Calculated properties

compound; space group; system; functional; surface energy [J/m2]
In2GaN2As; Imm2; (010) surface, 3.7 Å film; GGA-PBEsol; 0.61